crystal  space group  case  functional  result
Ta2MoSi2C5  P3m1  Al substituting for Si (site 1 of 2), 1 in 8  HSE06  density of states within about 0.4 eV of the Fermi level 0.312 states/eV per atom
tetragonal U2Ru2Sn  P4/mbm, No. 127  Zn-on-Sn substitution, 1/6 substitution  LDA+SOC  density of states within about 0.4 eV of the Fermi level 1.864 states/eV per atom
Ta2CSeS  P2/m  -  rVV10  density of states within about 0.4 eV of the Fermi level 0.254 states/eV per atom; energy of mixing from Ta2CS2 and Ta2CSe2 in the R-3m structure -0.612 meV/atom
monoclinic SbTe5  P2/m, No. 10  neutral Te-site vacancy (next to 6 Te), cell size N_atoms = 48  PBEsol  density of states within about 0.4 eV of the Fermi level 0.525 states/eV per atom
rhombohedral Au2InSn2Sb  R3m, No. 160  neutral Sb-site vacancy, cell size N_atoms = 24  HSE03  density of states within about 0.4 eV of the Fermi level 0.368 states/eV per atom
PtNi3Zn4  Pmmm  -  LDA  density of states within about 0.4 eV of the Fermi level 0.347 states/eV per atom
tetragonal Ti2NbIn  P4/mmm, No. 123  -  r2SCAN+D3(BJ)-ATM+SOC  density of states within about 0.4 eV of the Fermi level 1.005 states/eV per atom
rhombohedral Ba3SbO6  R-3, No. 148  neutral interstitial O, cell size N_atoms = 30  LDA  density of states within about 0.4 eV of the Fermi level 0.536 states/eV per atom
rhombohedral Pt2PdSi4  R-3m, No. 166  -  PBEsol  density of states within about 0.4 eV of the Fermi level 0.319 states/eV per atom
monoclinic La4BiAsPTe  P2/m, No. 10  -  r2SCAN  density of states within about 0.4 eV of the Fermi level 0.334 states/eV per atom; energy of mixing from La4BiAs2Te and La4BiP2Te in the P2/m structure 0.177 meV/atom
La2NTe  Cccm  Se substituting for Te, 1 in 8  PBEsol  density of states within about 0.4 eV of the Fermi level 0.543 states/eV per atom
tetragonal Sr2MgIr4Sb3  P-4m2, No. 115  neutral interstitial Mg, cell size N_atoms = 30  HSE06  density of states within about 0.4 eV of the Fermi level 0.308 states/eV per atom